Calculated properties

compound & symmetry & system & functional & remark & result \\
\hline
(11-20)-oriented WC-type HfS surface & P-6m2, no. 187 & 10.1 Å thick & PBEsol & - & mean density of states in a window of roughly ±0.2 eV centred on EF 0.755 states/eV per atom \\
cubic Ti₂Ni & Fd-3m, no. 227 & Ag_Ni center, sublattice concentration 1/8 & PBEsol & - & substitutional energy 1.41 eV \\
orthorhombic Mg₂C₃ & Pnnm, no. 58 & - & HSE12s & - & calculated lowest direct bandgap 3.514 eV \\
Cr3Au5 & Cmmm & Mn substituting for Cr (next to 8 Au and 4 Cr), 1 in 12 & MACE-MPA-0 (machine-learned potential) & not the ground state & substitutional energy -0.71 eV \\
orthorhombic InSbTe₃ & Pnma, no. 62 & 2D sheet, 1 monolayer & HSE06+D3(BJ) & - & calculated band gap 1.23 eV \\
(11-20)-oriented rhombohedral ZnGaAsS surface & R3m, no. 160 & 5.9 Å thick & PBEsol & - & E_vac − E_VBM 5.47 eV \\
trigonal NbSi₄C₅ & P3m1, no. 156 & V_Si× center (site 4 of 4), supercell size: 70 atoms & r2SCAN & - & mean density of states in a window of roughly ±0.4 eV centred on EF 0.280 states/eV per atom \\
triclinic Ta₃W₂Mo₂ & P-1, no. 2 & - & EAM (force field) & - & incompressibility 244 GPa \\
rhombohedral RbInS₂ & R-3m, no. 166 & - & AK13 & doubtful & hole effective mass (harmonic mean over directions) 1.041 m₀ \\
orthorhombic FeIrB & Fdd2, no. 43 & Cᵢ× center, 24-atom supercell, elemental reference states & r²SCAN+rVV10 & doubtful: it includes the strain energy of another functional's geometry & E_f 2.02 eV \\
triclinic Sr₃Ag₃Zn₇Ga & P1, no. 1 & pair in the close arrangement & PBEsol & doubtful: the reference from which the result counts may be unsound & pair binding energy (negative = bound) 0.035 eV \\
tetragonal Pd₄Au₄Bi & I4/mmm, no. 139 & - & HSE06 & - & calculated band gap 0.00 eV \\
Mg2Ir5ZnB2 & P4/mbm & Pd substituting for Ir (14-fold site), 1 in 20 & HSE06 & doubtful: it includes the strain energy of another functional's geometry & substitutional energy -0.28 eV \\
tetragonal Mg₂Si & P4/nmm, no. 129 & - & PBEsol & - & mean density of states in a window of roughly ±0.2 eV centred on EF 0.294 states/eV per atom \\
(001)-oriented orthorhombic GdRu₂B₂ surface & Fddd, no. 70 & 4.9 Å thick & PET-OMat-S (machine-learned potential) & - & E_surf 2.32 J/m² \\
(100)-oriented monoclinic In₃Ga₂As₅ surface & C2, no. 5 & 9.4 Å thick & HSE06 & doubtful: the cells may differ in a second way, such as a distortion that only some of them made, so their differences needn't come from the stated change & calculated band gap 1.24 eV \\